Calculations on the band of the Si-O stretch of OH bonded to Si (mixed with the bend of OH bonded to Si; motion of the slab's own bonds; the lower in wavenumber of 2 such; one mode per cell) at the reacting site before the step O-MoCl4* + H2O → O-MoCl3(OH)* + HCl (earlier: MoCl5 binds at O-H and loses Cl as HCl) on α-cristobalite SiO2(101) with 4.9 single silanols per nm² (1.6 nm² cell) with r²SCAN+rVV10 yield an average interatomic distance in the bonds that stretch of 1.628 Å, a Cartesian spring constant between the bonded atoms along the internuclear axis of 26.4 eV/Å² and a share of the assigned vibration in the band of 58 %.